Simulation summary

the orthorhombic dicobalt silicide (100)/monoclinic bismuth dioxide (111) interface was studied in r²SCAN+rVV10 (remark: this method failed a lab check: work of separation), where its interface separation energy equals 3.92 J/m2. Within r²SCAN+rVV10 with HSE06 band edges, a bilayer with cadmium bromide on top of hafnium diselenide (remark: this method failed a lab check: barrier for holes) is found to have a barrier height for holes going from HfSe2 to CdBr2 of 2.01 eV. La on amorphous Al2O3 was studied in r²SCAN (remark: a learned potential made the glass; this method failed a lab check: effective work function on HfO₂), where its WF_eff equals 3.47 eV. a tetragonal HgCdTe2(100) [zincblende (110)]/tetragonal InGaP2(100) [zincblende (110)] stack, coincidence cell 2 was studied in r²SCAN+rVV10 with HSE06 band edges, where its barrier height for holes going from HgCdTe2 to InGaP2 equals 0.426 eV and its barrier height for electrons going from InGaP2 to HgCdTe2 equals -0.923 eV. rhombohedral PtCoO2(01-12) deposited on orthorhombic PbBi2S4(001) was studied in r²SCAN+rVV10 with HSE06 band edges (remark: this method failed a lab check: a barrier's change between two metals on one substrate), where its n-type Schottky barrier height equals -0.149 eV and its p-type Schottky barrier height equals 1.43 eV. R-3m AgScO2(01-12) on Fm-3m SnTe(100) was studied in r²SCAN+rVV10, where its interface separation energy equals 0.631 J/m2, its shortest nearest-neighbor distance across the interface equals 2.35 angstrom and its interfacial dipole shift equals -0.483 eV. an orthorhombic yttrium scandate (100)/orthorhombic sodium magnesium fluoride (001) stack was studied in r²SCAN+rVV10 with HSE06 band edges, where its barrier height for holes going from YScO3 to NaMgF3 equals 3.63 eV and its barrier height for electrons going from NaMgF3 to YScO3 equals 0.327 eV. a tetragonal barium titanate (100)/cubic calcium sulfide (100) stack was studied in r²SCAN+rVV10 with HSE06 band edges, where its barrier height for holes going from BaTiO3 to CaS equals -1.70 eV and its barrier height for electrons going from CaS to BaTiO3 equals -1.82 eV. the cubic protactinium nitride (100)/cubic boron arsenide (110) interface was studied in r²SCAN+rVV10 (remark: this method failed a lab check: work of separation), where its interface separation energy equals 2.25 J/m2. Cmc21 Bi2GeO5(100) on P2/c Lu2WO6(100) was studied in r²SCAN+rVV10, where its interface separation energy equals 1.44 J/m2, its shortest nearest-neighbor distance across the interface equals 2.11 angstrom and its interfacial dipole shift equals 0.386 eV. Within r²SCAN+rVV10, the hexagonal magnesium(10-11)/tetragonal barium ditelluride (101) interface (remark: this method failed a lab check: work of separation) is found to have an interface separation energy of 1.24 J/m2. Within r²SCAN+rVV10, the tetragonal zinc cyanamide (100)/tetragonal Si3Ge(210) [diamond structure (310)] interface is found to have an interface separation energy of 1.47 J/m2, a shortest nearest-neighbor distance across the interface of 1.83 angstrom and an interfacial dipole shift of -0.200 eV. Within HSE06 with r²SCAN's spin-orbit shift, a bilayer with In2Se3-tet on top of platinum disulfide is found to have a computed band gap of PtS2 of 2.62 eV and a computed band gap of In2Se3-tet of 1.50 eV. Within r²SCAN+rVV10, 1T-TaS2/ML WSi2N4 is found to have a Wad (unrelaxed) of 0.314 J/m2, an interface distance d of 3.25 angstrom, a contact work function of 5.19 eV and a vacuum level change (sheet-covered minus bare surface) of -0.162 eV. Within r²SCAN+rVV10 with HSE06 band edges, P63/m Sr3GaN3(0001) on Fm-3m ThO2(111) is found to have a barrier height for holes going from Sr3GaN3 to ThO2 of 2.01 eV and a barrier height for electrons going from ThO2 to Sr3GaN3 of -2.60 eV. P63/mmc Hf(0001) on I-42m Cu2CdGeSe4(001) was studied in r²SCAN+rVV10 (remark: this method failed a lab check: work of separation), where its interface separation energy equals 2.81 J/m2. the tetragonal ruthenium dioxide (110)/tetragonal titanium aluminide (001) interface was studied in r²SCAN+rVV10, where its interface separation energy equals 6.55 J/m2, its shortest nearest-neighbor distance across the interface equals 1.83 angstrom and its Φ(RuO2) − Φ(TiAl) equals 0.778 eV. Within r²SCAN+rVV10 with HSE06 band edges, cubic YMg(100) deposited on hexagonal calcium monophosphide (10-10) (remark: this method failed a lab check: a barrier's change between two metals on one substrate) is found to have an n-type Schottky barrier height of 0.168 eV and a p-type Schottky barrier height of 0.859 eV. the hexagonal Ta5N6(10-10)/tetragonal calcium tungstate (001) interface was studied in r²SCAN+rVV10, where its shortest nearest-neighbor distance across the interface equals 1.97 angstrom and its interfacial dipole shift equals 0.147 eV. Within r²SCAN+rVV10, the rhombohedral bismuth(01-15)/tetragonal bismuth oxyselenide (101) interface (remark: this method failed a lab check: work of separation) is found to have an interface separation energy of 0.333 J/m2. Within r²SCAN with HSE06 band edges, a film of Tc3Si on hafnium silicate (remark: a learned potential made the glass; doubtful) is found to have a p-type Schottky barrier height of 4.54 eV. the rhombohedral Bi3Se4(0001)/orthorhombic GaO2H(100) interface was studied in r²SCAN+rVV10, where its shortest nearest-neighbor distance across the interface equals 2.96 angstrom and its interfacial dipole shift equals -0.0670 eV. Within r²SCAN+rVV10, the rhombohedral bismuth(01-12)/cubic beryllium sulfide (110) interface (remark: this method failed a lab check: work of separation) is found to have an interface separation energy of 0.307 J/m2. Within derived from HSE06 and from an estimate of the branch point (r²SCAN), CaGa4O7 (C2/c) is found to have an EBP − E_CBM (shifted) of -0.973 eV. Within r²SCAN, Hf2Ti3BN4 (C2/m) is found to have a formation energy from the elements of -1.7 eV per atom. Within r²SCAN+rVV10 with HSE06 band edges, I4/mmm TiGa3(112) on R3c BiAlO3(11-20) (remark: this method failed a lab check: a barrier's change between two metals on one substrate) is found to have an n-type Schottky barrier height of 0.576 eV and a p-type Schottky barrier height of 3.10 eV. P-3m1 ZrSe2(0001) on Pa-3 MgTe2(110) was studied in r²SCAN+rVV10, where its interface separation energy equals 0.221 J/m2, its shortest nearest-neighbor distance across the interface equals 2.97 angstrom and its interfacial dipole shift equals 0.232 eV. Within r²SCAN+rVV10, the tetragonal InGaAs2(112) [zincblende (110)]/rhombohedral copper aluminum oxide (01-12) interface is found to have an interface separation energy of 0.801 J/m2, a shortest nearest-neighbor distance across the interface of 2.16 angstrom and an interfacial dipole shift of 0.468 eV. molybdenum disilicide (110)/ML tungsten disulfide was studied in r²SCAN+rVV10 with HSE06 band edges (remark: this method failed a lab check: a barrier's change between two contacts, against spectra), where its n-type Schottky barrier height equals 0.434 eV and its p-type Schottky barrier height equals 1.63 eV. monolayer HfSe2 on Bi(0001) was studied in r²SCAN+rVV10, where its Wad (unrelaxed) equals 0.294 J/m2, its interface distance d equals 3.22 angstrom, its contact work function equals 4.15 eV and its vacuum level change (sheet-covered minus bare surface) equals 0.764 eV. R-3m NaTmS2(10-14) on F-43m GaAs(110), fit 2 was studied in r²SCAN+rVV10 with HSE06 band edges (remark: 4f levels left out), where its barrier height for holes going from NaTmS2 to GaAs equals -1.56 eV and its barrier height for electrons going from GaAs to NaTmS2 equals 0.302 eV. I4/mcm Ta2Si(112) on F-43m ZnTe(111)B, fit 2 was studied in r²SCAN+rVV10 (remark: this method failed a lab check: work of separation), where its interface separation energy equals 1.93 J/m2.